First-principles data

- tetragonal Fe4Ag5 in I4/mmm: r2SCAN meta-GGA net magnetization 1.28 μB/atom
- tetragonal Tl2MnCl5Br in I4mm: HSE06 hybrid DFT net magnetization 0.33 μB/atom